{"compound": "magnesium zinc sulfide (Mg3ZnS4)", "space_group": "R3m", "method": "MACE-MPA-0 (machine-learned potential)", "mean atomic volume [Å³/atom]": 22.5}
{"compound": "Al2B2P3As", "space_group": "P3m1", "method": "PET-OMat-S (machine-learned potential)", "bulk elastic modulus [GPa]": 96}
{"compound": "Ta2O5", "space_group": "Cmmm", "method": "PBEsol", "a-axis length [Å]": 3.845, "lattice parameter b [Å]": 13.02, "lattice parameter c [Å]": 3.865, "crystallographic density Dx [g/cm^3]": 7.585, "average nearest-neighbor distance [Å]": 1.936, "distance from oxygen to the closest atom in its first coordination shell [Å]": 1.903, "experiment": "Ta2O5 (phase not stated): density 7.93 g/cm³ (298 K)"}
{"compound": "Zn7S6Se", "space_group": "R3m", "method": "PBEsol", "lowest q = 0 optical phonon frequency ν_opt (minus sign if imaginary) [cm-1]": 34.71, "direction-averaged optical dielectric constant": 6.283, "Tr(κL)/3 at room temperature [W/(m K)]": 19.96, "κL perpendicular to c at room temperature [W/(m K)]": 20.98, "κl,avg (300 K, no isotope scattering) [W/(m K)]": 21.23, "long-wavelength index of refraction (isotropic average)": 2.507}
{"compound": "Co-Al compound CoAl2", "space_group": "I4/mmm", "method": "PBEsol", "D(E) averaged from about 0.2 eV below to about 0.2 eV above EF [states/eV per atom]": 0.503, "Fermi velocity averaged over the Fermi surface [10⁵ m/s]": 3.140, "modulus of rigidity (Hill average) [GPa]": 72.10, "Young's modulus (Voigt–Reuss–Hill average) [GPa]": 186.7, "single-crystal elastic constant C11 [GPa]": 187.8, "single-crystal elastic constant C12 [GPa]": 155.3}
{"compound": "TiVRu2", "space_group": "P4/mmm", "method": "r2SCAN", "mean atomic volume [Å³/atom]": 13.9}
{"compound": "titanium silicide (Ti5Si)", "space_group": "R32", "method": "r2SCAN", "a-axis length [Å]": 5.033, "lattice parameter c [Å]": 13.27, "crystallographic density Dx [g/cm^3]": 4.578, "average nearest-neighbor distance [Å]": 2.729}
{"compound": "Ta-Nb-Mo compound TaNb2Mo3", "space_group": "Cmmm", "method": "mBEEF", "mean atomic volume [Å³/atom]": 16.3}
{"compound": "VZr2Se6", "space_group": "P-31m", "method": "HSE12s", "remark": "doubtful: the run may have ended in a false, metastable or unconverged electronic or spin state", "calculated energy gap [eV]": 0.00}
{"compound": "Sc-Pd-Ag-Zn compound ScPdAgZn", "space_group": "Imm2", "method": "r2SCAN+rVV10", "D(E) averaged from about 0.4 eV below to about 0.4 eV above EF [states/eV per atom]": 0.517}
{"compound": "Hg2Zn2Se2STe", "space_group": "Pm", "method": "PET-OMat-S (machine-learned potential)", "bulk elastic modulus [GPa]": 46}
{"compound": "barium strontium tin oxide (Ba2SrSnO)", "space_group": "P4/mmm", "method": "r2SCAN", "formation energy from the elements [eV per atom]": -1.64}
{"compound": "Cd2SeO", "space_group": "P-4m2", "method": "PET-OMat-S (machine-learned potential)", "remark": "doubtful: the cell and its end members may not have kept one structure", "mixing energy relative to CdSe and CdO in the F-43m structure [meV atom⁻¹]": 91.74}
{"compound": "SiGe", "space_group": "Fmmm", "system": "-1.5% biaxial strain in the (001) plane, other dimensions held", "method": "r2SCANh", "calculated min. direct gap [eV]": 0.782}
{"compound": "γ′-gallium monoselenide", "system": "under 2 GPa", "method": "HSE06+D3", "calculated energy gap [eV]": 1.71, "experiment": "GaSe (ε) at ambient pressure: band gap 2.0 eV (298 K, direct)"}
{"compound": "Ta5TiN6", "space_group": "Imm2", "method": "LDA", "D(E) averaged from about 0.4 eV below to about 0.4 eV above EF [states/eV per atom]": 0.133}